Computed values

[DFT (PBEsol)] α-cristobalite SiO2(101) slab bearing 4.9 single silanols (≡Si-OH) per square nanometer of surface, band of the C-H stretch of CH bonded to two C and Ru (5 modes per cell) at the reacting site before the step O-Ru(C5H5)* + HCOOH → O-Ru(O2CH)* + CpH (earlier: RuCp2 binds at O-H and loses Cp as CpH), cell area 1.6 nm² (remark: not checked against measurements): IR intensity per cell with the field normal to the surface = 4.4 km/mol